First-principles data

At the DFT (LDA) level, a neutral vacant nitrogen site in Zr6NO2 [Pnnm] (36-atom supercell, elemental reference states) (remark: doubtful: it includes the strain energy of another functional's geometry) shows a defect formation energy of 4.89 eV.
According to rev-vdW-DF2, a sheet of Bi2Te3-type In2Te3 [R-3m] (2 monolayers) has a workfunction of 5.42 eV.
According to DFT-PBEsol, Ga3PtSc2YGe2(010) surface [Amm2] (film thickness 5.9 Å) has a DOS within ~0.2 eV of EF of 0.383 states/eV per atom.
According to DFT-PBEsol, Bi substituting for Ge (site 7 of 7) in SnSi6Ge7 [Cm] (1 in 21) (remark: doubtful) has an energy of substitution of 1.44 eV.
According to DFT-PBEsol, Zn2HgSeTe2 [I-4m2] has an a-axis length of 4.293 angstrom and a cell parameter along the c axis of 18.25 angstrom.
According to DFT-r2SCAN, lead incorporated on the silicon sublattice in PdLa2Si3 [P6/mmm] (substitution level 1/12) has an a-axis length of 8.432 angstrom, a cell parameter along the c axis of 4.418 angstrom, an average distance from the dopant site to its 3 nearest neighbors of 2.620 angstrom and a change in cell volume per atom of 2.854 %.
According to rVV10, Cu4PtIr3 [C2/m] (remark: doubtful: it includes the strain energy of another functional's geometry) has a ΔHf of 0.18 eV/atom.
According to DFT-HSE06, Pb8Sc5Zr3 [Cm] (remark: doubtful: it includes the strain energy of another functional's geometry) has a ΔH_mix relative to ScPb (Pnma) and ZrPb (Pnma) of -2.934 meV/atom.
At the HISS level, BaIrSbO6 [P312] shows a CBM effective mass of 2.12 m_0.
According to DFT-PBEsol, chlorine incorporated on the oxygen sublattice (site 3 of 4) in Cu3LaBa2O7 [P4mm] (substitution level 1/28) (remark: doubtful) has an energy of substitution of 1.50 eV.
According to SevenNet-0 (machine-learned potential), Mo3Nb5 [P4/mmm] has a modulus of rigidity (Hill average) of 25.98 GPa, a Hill-averaged Young's modulus of 74.94 GPa, a single-crystal elastic constant C11 of 271.0 GPa, a single-crystal elastic constant C12 of 196.6 GPa, a single-crystal elastic constant C13 of 189.7 GPa and a single-crystal elastic constant C33 of 252.0 GPa.
According to LDA (VWN), neutral palladium on the tellurium site in Pd7Te [Fm-3m] (supercell size: 32 atoms) has a DOS within ~0.4 eV of EF of 1.411 states/eV per atom.
At the PET-OMAD-S (machine-learned potential) level, Na4RbI5(010) surface [C2/m] (film thickness 9.3 Å) shows a surface formation energy of 0.18 J m⁻².
At the DFT-r2SCAN level, cadmium incorporated on the hafnium sublattice in CoHfSi [Pnma] (substitution level 1/8) shows an energy of substitution of 2.89 eV.
At the PET-OMat-S (machine-learned potential) level, Mo substituting for Ga in zinc-blende GaAs [F-43m] (1 in 16) shows an energy of substitution of 2.64 eV.
At the HISS level, a (110) film of PdSn (about 10 Å thick, with Ge for the outermost Sn) shows a DOS within ~0.2 eV of EF of 0.278 states/eV per atom.
According to DFT-PBEsol, neutral titanium on the aluminum site (site 1 of 3) in Al3TiSc4 [P4/mmm] (32-atom supercell, elemental reference states) has a defect formation energy of 1.62 eV.
At the DFT-HSE06 level, Ba4LiSb3O12 [Im-3m] shows a calculated largest gap near EF of 3.505 eV and a calculated energy gap between occupied and unoccupied states of 3.505 eV.
According to DFT-r2SCAN, a neutral Pt-on-Zn antisite in Ti3Pt2PdZn2Al [Amm2] (27-atom cell, from the pure elements) has a defect formation energy of -0.82 eV.
According to DFT-r2SCAN, PdRh3(110) surface [P4/mmm] (film thickness 7.6 Å) (remark: doubtful) has a DOS within ~0.2 eV of EF of 1.787 states/eV per atom.
At the DFT-r2SCAN level, Al4YMg(100) surface [Immm] (film thickness 4.5 Å) shows a surface formation energy of 1.16 J m⁻².
At the vdW-DF3-opt2 level, the (10-10) surface of Y3IrAg2 [P-3m1] (8.6 Å film) shows a workfunction of 3.61 eV.
At the DFT-HSE06 level, SrNa2O2(11-20) surface [P-3m1] (film thickness 11.2 Å) shows a calculated bandgap of 3.03 eV.
According to DFT-r2SCAN, neutral iridium on the copper site in CuIrSc2 [P4/mmm] (32-atom supercell, elemental reference states) has a defect formation energy of -1.74 eV.
According to SevenNet-l3i5 (machine-learned potential), AgKCl3 [C2/c] (remark: doubtful: it relaxed to a cell whose proportions differ from the given one's by over 8%) has a ΔHf of -1.06 eV/atom.
According to DFT-PBEsol, Al3Ga2RuSc3 [P-62m] (remark: without LO-TO splitting) has a highest phonon wavenumber at q = 0 (without LO–TO splitting) of 381 cm⁻¹.
According to DFT-PBEsol, the (0001) surface of RhNi3 [P63/mmc] (8.2 Å film) (remark: doubtful) has a DOS within ~0.2 eV of EF of 1.582 states/eV per atom.
According to DFT-r2SCAN, a (001) film of Cd4MgO5 (~9 Å thick) has an ionization potential of 4.96 eV.
According to WC, AuPt(100) surface [P4/nmm] (film thickness 11.2 Å) has a DOS within ~0.2 eV of EF of 0.837 states/eV per atom.
According to DFT-HSE06, Sn2Nb(001) surface [I4/mmm] (film thickness 4.6 Å) (remark: doubtful) has a workfunction of 4.25 eV.
According to DFT-PBEsol, the (100) surface of ScAlGe [C2/m] (4.1 Å film) has a DOS within ~0.2 eV of EF of 0.543 states/eV per atom.
At the PET-OMAD-S (machine-learned potential) level, Ag8Rh [I4/mmm] shows a single-crystal elastic constant C44 of 59.80 GPa, a νH of 0.349, a polycrystalline P-wave velocity of 4.057 km/s, a S-wave velocity of the polycrystalline material of 1.952 km/s and a θD from elastic constants of 258.0 K.